Computed values

Formula, Space group, Theory, N-type doping limit below the conduction-band bottom [eV], P-type doping limit above the valence-band top [eV], Higher doping limit [eV]
Ga₂MgGeN₄, I4̄2m, "the study of doping limits (r2SCAN, against HSE06's band edges)", 0.78, 1.72, 1.72